{"compound": "BaLa5Se8", "space_group": "I-4", "method": "r2SCAN+rVV10", "principal EFG component V_zz at the Ba site [×10²¹ V/m²]": 3.23, "asymmetry parameter of the electric field gradient at Ba": 0.00, "modulus of the barium nuclear quadrupole coupling e²Qq/h [MHz]": 18.5, "highest Ba NQR frequency [MHz]": 9.23}
{"compound": "Be2Dy2GeO7", "space_group": "P-421m", "method": "r²SCAN", "principal EFG component V_zz at the Be site [×10²¹ V/m²]": -0.45, "asymmetry parameter of the electric field gradient at Be": 0.68, "modulus of the beryllium nuclear quadrupole coupling e²Qq/h [MHz]": 0.574, "highest Be NQR frequency [MHz]": 0.308, "principal EFG component V_zz at the Ge site [×10²¹ V/m²]": -0.61, "asymmetry parameter of the electric field gradient at Ge": 0.00}
{"compound": "Al2SeTe2", "space_group": "Imm2", "method": "r2SCAN+rVV10", "principal EFG component V_zz at the Al site [×10²¹ V/m²]": -1.90, "asymmetry parameter of the electric field gradient at Al": 0.05, "modulus of the aluminum nuclear quadrupole coupling e²Qq/h [MHz]": 6.75, "highest Al NQR frequency [MHz]": 2.02, "principal EFG component V_zz at the Te site [×10²¹ V/m²]": -23.7, "asymmetry parameter of the electric field gradient at Te": 0.12}
{"compound": "GaNTi2", "space_group": "P63/mmc", "method": "r²SCAN", "principal EFG component V_zz at the Ti site [×10²¹ V/m²]": 0.86, "asymmetry parameter of the electric field gradient at Ti": 0.00, "modulus of the titanium nuclear quadrupole coupling e²Qq/h [MHz]": 5.15, "highest Ti NQR frequency [MHz]": 1.10, "principal EFG component V_zz at the Ga site [×10²¹ V/m²]": -14.7, "asymmetry parameter of the electric field gradient at Ga": 0.00}
{"compound": "F8H11N", "space_group": "P21/c", "method": "r2SCAN+rVV10", "principal EFG component V_zz at the N site [×10²¹ V/m²]": 0.22, "asymmetry parameter of the electric field gradient at N": 0.39, "modulus of the nitrogen nuclear quadrupole coupling e²Qq/h [MHz]": 0.107, "highest N NQR frequency [MHz]": 0.091}
{"compound": "Cr2Ni6Pt", "space_group": "C2/m", "method": "r²SCAN", "principal EFG component V_zz at the Cr site [×10²¹ V/m²]": 1.33, "asymmetry parameter of the electric field gradient at Cr": 0.44, "modulus of the chromium nuclear quadrupole coupling e²Qq/h [MHz]": 4.83, "highest Cr NQR frequency [MHz]": 2.49}
{"compound": "tetragonal sodium thiophosphate", "space_group": "P-421c", "method": "r²SCAN", "principal EFG component V_zz at the P site [×10²¹ V/m²]": 0.083, "asymmetry parameter of the electric field gradient at P": 0.00, "principal EFG component V_zz at the S site [×10²¹ V/m²]": 19.5, "asymmetry parameter of the electric field gradient at S": 0.08, "modulus of the sulfur nuclear quadrupole coupling e²Qq/h [MHz]": 32.7, "highest S NQR frequency [MHz]": 16.4}
{"compound": "F11MnNaZr2", "space_group": "C2/m", "method": "r2SCAN+U", "principal EFG component V_zz at the Na site [×10²¹ V/m²]": 1.70, "asymmetry parameter of the electric field gradient at Na": 0.29, "modulus of the sodium nuclear quadrupole coupling e²Qq/h [MHz]": 4.27, "highest Na NQR frequency [MHz]": 2.16, "principal EFG component V_zz at the Mn site [×10²¹ V/m²]": 0.86, "asymmetry parameter of the electric field gradient at Mn": 0.85}
{"compound": "Sc7Rh2Se2", "space_group": "Imm2", "method": "r²SCAN", "principal EFG component V_zz at the Rh site [×10²¹ V/m²]": 13.7, "asymmetry parameter of the electric field gradient at Rh": 0.92}
{"compound": "CoPd6Cu", "space_group": "P4/mmm", "method": "r²SCAN", "principal EFG component V_zz at the Co site [×10²¹ V/m²]": -3.04, "asymmetry parameter of the electric field gradient at Co": 0.00, "modulus of the cobalt nuclear quadrupole coupling e²Qq/h [MHz]": 30.9, "highest Co NQR frequency [MHz]": 6.62, "principal EFG component V_zz at the Cu site [×10²¹ V/m²]": -0.03}
{"compound": "AgS3SbSr", "space_group": "P21/m", "method": "r²SCAN", "principal EFG component V_zz at the Ag site [×10²¹ V/m²]": 5.16, "asymmetry parameter of the electric field gradient at Ag": 0.11, "principal EFG component V_zz at the Sr site [×10²¹ V/m²]": 4.83, "asymmetry parameter of the electric field gradient at Sr": 0.34, "modulus of the strontium nuclear quadrupole coupling e²Qq/h [MHz]": 35.6, "highest Sr NQR frequency [MHz]": 5.88}
{"compound": "NaClO4·2H2O", "space_group": "P-1", "method": "r2SCAN+rVV10", "principal EFG component V_zz at the Na site [×10²¹ V/m²]": -0.53, "asymmetry parameter of the electric field gradient at Na": 0.82, "modulus of the sodium nuclear quadrupole coupling e²Qq/h [MHz]": 1.34, "highest Na NQR frequency [MHz]": 0.739, "principal EFG component V_zz at the Cl site [×10²¹ V/m²]": 0.62, "asymmetry parameter of the electric field gradient at Cl": 0.76}
{"compound": "In2Pd5Rh", "space_group": "Pbam", "method": "r²SCAN", "principal EFG component V_zz at the Rh site [×10²¹ V/m²]": 1.70, "asymmetry parameter of the electric field gradient at Rh": 0.79, "principal EFG component V_zz at the In site [×10²¹ V/m²]": 1.08, "asymmetry parameter of the electric field gradient at In": 0.41, "modulus of the indium nuclear quadrupole coupling e²Qq/h [MHz]": 20.2, "highest In NQR frequency [MHz]": 3.33}
{"compound": "CaCoCrP2", "space_group": "I-4m2", "method": "r²SCAN", "principal EFG component V_zz at the P site [×10²¹ V/m²]": -3.81, "asymmetry parameter of the electric field gradient at P": 0.58}
{"compound": "AgBr6K2Tl3", "space_group": "C2/m", "method": "r2SCAN+rVV10", "principal EFG component V_zz at the K site [×10²¹ V/m²]": 0.44, "asymmetry parameter of the electric field gradient at K": 0.71, "modulus of the potassium nuclear quadrupole coupling e²Qq/h [MHz]": 0.637, "highest K NQR frequency [MHz]": 0.344, "principal EFG component V_zz at the Ag site [×10²¹ V/m²]": 4.07, "asymmetry parameter of the electric field gradient at Ag": 0.09}
{"compound": "La6MgRu2", "space_group": "C2/m", "method": "r²SCAN", "principal EFG component V_zz at the Mg site [×10²¹ V/m²]": -0.97, "asymmetry parameter of the electric field gradient at Mg": 0.57, "modulus of the magnesium nuclear quadrupole coupling e²Qq/h [MHz]": 4.65, "highest Mg NQR frequency [MHz]": 1.32, "principal EFG component V_zz at the Ru site [×10²¹ V/m²]": 20.2, "asymmetry parameter of the electric field gradient at Ru": 0.05}
{"compound": "Fe3Th7", "space_group": "P63mc", "method": "r²SCAN", "principal EFG component V_zz at the Fe site [×10²¹ V/m²]": -3.85, "asymmetry parameter of the electric field gradient at Fe": 0.68}
{"compound": "AlHfZr", "space_group": "P63/mmc", "method": "r²SCAN", "principal EFG component V_zz at the Hf site [×10²¹ V/m²]": 12.1, "asymmetry parameter of the electric field gradient at Hf": 0.00, "modulus of the hafnium nuclear quadrupole coupling e²Qq/h [MHz]": 984, "highest Hf NQR frequency [MHz]": 211, "principal EFG component V_zz at the Zr site [×10²¹ V/m²]": 3.03, "asymmetry parameter of the electric field gradient at Zr": 0.00}
{"compound": "Br5FrRb4", "space_group": "Immm", "method": "r2SCAN+rVV10", "principal EFG component V_zz at the Fr site [×10²¹ V/m²]": 9.78, "asymmetry parameter of the electric field gradient at Fr": 0.55}
{"compound": "Al3InSb4", "space_group": "P-43m", "method": "r2SCAN+rVV10", "principal EFG component V_zz at the In site [×10²¹ V/m²]": 0.00, "principal EFG component V_zz at the Al site [×10²¹ V/m²]": -0.37, "asymmetry parameter of the electric field gradient at Al": 0.00, "modulus of the aluminum nuclear quadrupole coupling e²Qq/h [MHz]": 1.32, "highest Al NQR frequency [MHz]": 0.395, "principal EFG component V_zz at the Sb site [×10²¹ V/m²]": 2.73}
{"compound": "CaMg3Cu", "space_group": "Cmmm", "method": "r²SCAN", "principal EFG component V_zz at the Ca site [×10²¹ V/m²]": -0.86, "asymmetry parameter of the electric field gradient at Ca": 0.75, "modulus of the calcium nuclear quadrupole coupling e²Qq/h [MHz]": 0.851, "highest Ca NQR frequency [MHz]": 0.171, "principal EFG component V_zz at the Cu site [×10²¹ V/m²]": -1.25, "asymmetry parameter of the electric field gradient at Cu": 0.90}
{"compound": "NiPt2Sc3", "space_group": "P-3m1", "method": "r²SCAN", "principal EFG component V_zz at the Ni site [×10²¹ V/m²]": 0.40, "asymmetry parameter of the electric field gradient at Ni": 0.00, "modulus of the nickel nuclear quadrupole coupling e²Qq/h [MHz]": 1.57, "highest Ni NQR frequency [MHz]": 0.786}
{"compound": "Ba4ClPSe2", "space_group": "P2/m", "method": "r2SCAN+rVV10", "principal EFG component V_zz at the P site [×10²¹ V/m²]": 0.96, "asymmetry parameter of the electric field gradient at P": 0.11, "principal EFG component V_zz at the Cl site [×10²¹ V/m²]": -1.43, "asymmetry parameter of the electric field gradient at Cl": 0.42, "modulus of the chlorine nuclear quadrupole coupling e²Qq/h [MHz]": 2.83, "highest Cl NQR frequency [MHz]": 1.46}
{"compound": "KCeSiS4", "space_group": "P21", "method": "r2SCAN+rVV10", "principal EFG component V_zz at the K site [×10²¹ V/m²]": 0.84, "asymmetry parameter of the electric field gradient at K": 0.42, "modulus of the potassium nuclear quadrupole coupling e²Qq/h [MHz]": 1.22, "highest K NQR frequency [MHz]": 0.630, "principal EFG component V_zz at the Si site [×10²¹ V/m²]": -1.10, "asymmetry parameter of the electric field gradient at Si": 0.49}
{"compound": "NiO3Pd", "space_group": "Imm2", "method": "r2SCAN+U", "principal EFG component V_zz at the Ni site [×10²¹ V/m²]": -2.21, "asymmetry parameter of the electric field gradient at Ni": 0.33, "modulus of the nickel nuclear quadrupole coupling e²Qq/h [MHz]": 8.66, "highest Ni NQR frequency [MHz]": 4.41}
{"compound": "In3RuSn2Y3", "space_group": "P-62m", "method": "r²SCAN", "principal EFG component V_zz at the Y site [×10²¹ V/m²]": -2.89, "asymmetry parameter of the electric field gradient at Y": 0.91, "principal EFG component V_zz at the Ru site [×10²¹ V/m²]": 4.58, "asymmetry parameter of the electric field gradient at Ru": 0.00, "modulus of the ruthenium nuclear quadrupole coupling e²Qq/h [MHz]": 51.0, "highest Ru NQR frequency [MHz]": 15.3}
{"compound": "NiTaTi", "space_group": "Fddd", "method": "r²SCAN", "principal EFG component V_zz at the Ti site [×10²¹ V/m²]": -2.08, "asymmetry parameter of the electric field gradient at Ti": 0.96, "modulus of the titanium nuclear quadrupole coupling e²Qq/h [MHz]": 12.4, "highest Ti NQR frequency [MHz]": 2.40, "principal EFG component V_zz at the Ta site [×10²¹ V/m²]": -21.5, "asymmetry parameter of the electric field gradient at Ta": 0.73}
{"compound": "AgCl6Cs2Ga", "space_group": "Fm-3m", "method": "r2SCAN+rVV10", "principal EFG component V_zz at the Cs site [×10²¹ V/m²]": 0.00, "principal EFG component V_zz at the Ag site [×10²¹ V/m²]": 0.00, "principal EFG component V_zz at the Ga site [×10²¹ V/m²]": 0.00, "principal EFG component V_zz at the Cl site [×10²¹ V/m²]": 16.2, "asymmetry parameter of the electric field gradient at Cl": 0.00, "modulus of the chlorine nuclear quadrupole coupling e²Qq/h [MHz]": 32.0}
{"compound": "Ag4Li3Zn2", "space_group": "P-3m1", "method": "r²SCAN", "principal EFG component V_zz at the Zn site [×10²¹ V/m²]": 1.24, "asymmetry parameter of the electric field gradient at Zn": 0.00, "modulus of the zinc nuclear quadrupole coupling e²Qq/h [MHz]": 3.66, "highest Zn NQR frequency [MHz]": 1.10}
{"compound": "scandium trialuminide", "space_group": "I4/mmm", "method": "r²SCAN", "principal EFG component V_zz at the Sc site [×10²¹ V/m²]": -0.67, "asymmetry parameter of the electric field gradient at Sc": 0.00, "modulus of the scandium nuclear quadrupole coupling e²Qq/h [MHz]": 3.55, "highest Sc NQR frequency [MHz]": 0.761}
{"compound": "C12H14Br2SiZr", "space_group": "C2/c", "method": "r2SCAN+rVV10", "principal EFG component V_zz at the Zr site [×10²¹ V/m²]": -1.19, "asymmetry parameter of the electric field gradient at Zr": 0.49, "modulus of the zirconium nuclear quadrupole coupling e²Qq/h [MHz]": 5.07, "highest Zr NQR frequency [MHz]": 1.46, "principal EFG component V_zz at the Si site [×10²¹ V/m²]": 3.09, "asymmetry parameter of the electric field gradient at Si": 0.85}
{"compound": "B6MoV2", "space_group": "P6/mmm", "method": "r²SCAN", "principal EFG component V_zz at the V site [×10²¹ V/m²]": 1.43, "asymmetry parameter of the electric field gradient at V": 0.00, "modulus of the vanadium nuclear quadrupole coupling e²Qq/h [MHz]": 1.79, "highest V NQR frequency [MHz]": 0.384, "principal EFG component V_zz at the Mo site [×10²¹ V/m²]": 4.63, "asymmetry parameter of the electric field gradient at Mo": 0.00}